According to r²SCAN-D4/SMD//B3LYP-D4, Si-O scission by HF with HCl (aqueous, SiO₂ modeled as the cluster Si(OSiH₃)(OH)₂-OSiH₃) (3 additional explicit water molecules, 1 M preassociated etchant, associative pathway) (remark: this method missed its lab check; in ωB97M-V/SMD it lies below a neighboring minimum, so is no barrier from that side) has a Gibbs free energy of the second transition state (H transfer) relative to the separated reactants at 25 °C of 36.8 kJ mol⁻¹ and a TS3 free energy referenced to the free reactants (H transfer, 25 °C) of 36.2 kJ mol⁻¹.